Calculated properties

| Crystal | Symmetry | System | Functional | Remark | Result |
|---|---|---|---|---|---|
| silicon (110) terminated by hydrogen on each top silicon atom, then given 3.2 more hydrogen atoms per nm² | - | recoil ejection of SiH3 from the surface, kick along the outward normal to the group SiH3 as a whole, which has 1 Si-Si bond to the surface and whose Si lies 0.91 Å below the highest atom, 1.25 nm² cell at 0 K | RPBE on r2SCAN geometries | the same calculation in r2SCAN missed its lab check on differences between elements' cohesive energies | unrelaxed binding energy of SiH3 (cost of removal as a neutral unit, all atoms fixed) 2.55 eV |
| Ga2O3 in the amorphous phase | - | O atom (bonded to 3 Ga; 3.88 Å from the defect) at an O vacancy (charge 0; the missing O was bonded to 4 Ga; nearest metals Ga at 1.2 Å, Ga at 1.7 Å, Ga at 2.2 Å, Ga at 2.5 Å and Ga at 3.5 Å) | r2SCAN meta-GGA | not checked against measurements; a learned potential made the glass; with the core hole its sign may differ | O 1s binding energy shift without final-state effects, relative to the O average in the defect-free film -0.33 eV; initial-state O 1s core-level binding energy shift relative to the same atom in the defect-free structure -0.14 eV |
| ideal bcc Mo crystal | - | pulled normal to (431) at 0 K with the lateral lattice held and no shear, in its smallest cell, which allows no slip | r2SCAN meta-GGA | not checked against measurements | ideal tensile strength (maximum normal stress) 44.9 GPa |
| gaseous GeH2Me2 | - | name: dimethylgermane | G0W0@ωB97X-D3(BJ)//ωB97X-D3(BJ) | not checked against measurements | EB of occupied level 7 (numbered from the HOMO, degenerate levels grouped) 22.3 eV; EB of occupied level 8 (numbered from the HOMO, degenerate levels grouped) 22.9 eV |
| cubic boron nitride | - | carbon–sulfur complex (C_B–S_N), charge +1, spin 1/2, about C3v symmetry, nucleus: N with 4 B at 1.53 to 1.58 Å, 4.39 Å from the atom with the most spin, mean of 3 alike | HSE06 hybrid DFT | - | ¹⁴N A-tensor eigenvalue of smallest magnitude 3.78 MHz; ¹⁴N principal hyperfine coupling constant (middle by magnitude) 3.79 MHz; ¹⁴N hyperfine A-tensor eigenvalue with the largest absolute value 5.12 MHz; core-polarization correction to the ¹⁴N Fermi-contact hyperfine coupling -0.25 MHz |
| CaMgSi2O6 glass | - | reaction Ca-O + NH3 → Ca-NH2 + H-O of one molecule with one Ca-O bond, at one 2.36 Å bond picked as typical, with the attacked Ca bonded to 6 O, and the leaving O to 1 Si, 1 Mg and 1 Ca at angles of 104° and 129° to the bond, with the molecule beside it, before it reacts | r2SCAN+rVV10 | a learned potential made the glass; other bonds change too | Ca(attacked)–O(leaving) distance 2.37 Å; distance from the molecule-derived N to the attacked Ca site 3.23 Å; separation of the migrating hydrogen from the molecule-derived nitrogen 1.02 Å; distance of the transferred hydrogen atom from the leaving oxygen atom 3.40 Å |
| second saddle point on the aqueous HF pathway breaking the Zr-N bond of ZrF3-NH2, a cluster model of a surface-oxidised nitride of Zr | - | 3 further explicit waters, etchant at 1 mol/L, a path on which the metal first binds the new group; at this point: Zr-N breaks | ωB97M-V/SMD//B3LYP-D4 | - | Wiberg bond order between the central Zr and the leaving N 0.10; central Zr atomic charge (IAO) 1.89 e; q_IAO(leaving N) -0.85 e |
| adsorbed SiH3Cl on iPr-amd-precovered (1.3 nm⁻²) Ni/Si-terminated NiSi(111) | - | 1.54 nm² cell, iPr-amd: N,N'-diisopropylacetamidinate | rev-vdW-DF2 | an adsorbed state may be short-lived | r(Si–H) within the adsorbate 1.49 Å; r(Si–Cl) within the adsorbate 2.10 Å |
| amorphous phase of In-Ga-Zn-O with 5:1:3 cation stoichiometry | - | O atom (neighbours Zn at 1.99 Å (which has 3 O), In at 2.13 Å (5 O), In at 2.25 Å (6 O), In at 2.41 Å (5 O); 2.51 Å from the defect) at an O vacancy (charge 0; the missing O was bonded to 2 In and 2 Zn; nearest metals Zn at 1.6 Å, Zn at 1.7 Å, In at 2.0 Å, In at 2.3 Å and Ga at 3.3 Å) | HSE06 ΔSCF on r2SCAN geometries | not checked against measurements; a learned potential made the glass; the structure isn't a minimum in HSE06 | XPS chemical shift ΔEb of the O 1s level relative to its mean in the defect-free film -0.57 eV |
| hexagonal La2O3 | P-3m1 | Bi on La's site | DD-RSH-CAM | this charge state isn't settled | dNN(Bi–O) at q = -2 2.36 Å; Δr(Bi) from the lattice site, q = -2 0.26 Å |
| isolated Co atom adsorbed on graphene at +3% biaxial strain | - | - | DFT (PBEsol) | the same calculation in r2SCAN+rVV10 missed its lab check on metal adatoms | Ead, free-atom reference (negative for exothermic adsorption) -2.141 eV |
| tetragonal P42/nmc HfO2 (100) film sandwiched between Ru(0001) electrodes under short-circuit conditions | - | 8 cation planes thick, clamped to the polar phase's lattice, pseudocubic indices, fourfold axis in the plane along the polar phase's long axis, hcp Ru strained to fit the film, abrupt single-domain model | r2SCAN+rVV10 | the same calculation in HSE06 missed its lab check; the electrode is strained by up to 6.4%; the film's middle turned polar | two-interface average electron barrier Φe 2.31 eV; hole barrier height averaged over both interfaces 2.65 eV |
| germanium (Ge) | #227 | ordered alloy with Si on 1 of 16 Ge sites, neutral Ge15Si cell of symmetry F-43m, in shear on (111) along [11-2], other stresses relaxed | r2SCAN meta-GGA | on a k-mesh that may miss the band edges | theoretical bandgap Eg under 17.5% shear deformation (lowest empty minus highest filled level, zero when the guest atom adds free electrons or holes) 0.00 eV; theoretical bandgap Eg under 21% shear deformation (lowest empty minus highest filled level, zero when the guest atom adds free electrons or holes) 0.00 eV; theoretical bandgap Eg under 24.5% shear deformation (lowest empty minus highest filled level, zero when the guest atom adds free electrons or holes) 0.00 eV; theoretical bandgap Eg under 28% shear deformation (lowest empty minus highest filled level, zero when the guest atom adds free electrons or holes) 0.00 eV; theoretical bandgap Eg under 31.5% shear deformation (lowest empty minus highest filled level, zero when the guest atom adds free electrons or holes) 0.00 eV; theoretical bandgap Eg under 35% shear deformation (lowest empty minus highest filled level, zero when the guest atom adds free electrons or holes) 0.00 eV |
| amorphous In3GaZn2O8 with an amorphous Al2O3 overlayer | - | O atom (bonded to 1 H at 0.96 Å, 1 Al at 1.91 Å and 1 In at 2.11 Å; bonded to the added H; 0.6 Å into the amorphous In3GaZn2O8 from the interface) at an In vacancy with added 2 H (charge -1; 2.0 Å into the amorphous In3GaZn2O8 from the interface) in a stack | r2SCAN ΔSCF on HSE06 geometries | atoms' shifts narrowly missed their lab check; one small model of the interface | O 1s core-level shift with respect to the mean binding energy in the interior of a-In3GaZn2O8 without the defect 1.13 eV |
| 4H-silicon carbide | - | beryllium–magnesium complex (Be_Si–Mg_Si), 4H polytype, charge -1, spin 1/2, on the hexagonal site of Si and the hexagonal site of Si, about C1 symmetry | PBEsol on HSE06 geometries | may be spin-contaminated | spin population summed over all Be atoms 0.00 electrons; spin population summed over all C atoms 0.89 electrons; spin population summed over all Mg atoms 0.04 electrons; spin population summed over all Si atoms 0.06 electrons |
| gas-phase protolysis Rh(acac)(cod) + (CH3)2NNH2 → Rh(CH3N(CH3)NH)(cod) + Hacac | - | Hacac: acetylacetone (enol), acac: acetylacetonate, cod: 1,5-cyclooctadiene | ωB97X-D3(BJ) | - | d(Rh-O) for the reacting bond of reactant 1 2.05 Å; Rh-O Mayer BO (reacting bond, reactant 1) 0.70; q(Rh) (Hirshfeld, reactant 1) 0.34 e; length of the reacting H–N bond in the second reactant 1.01 Å; MBO(H–N) for the reacting bond in the second reactant 0.99 |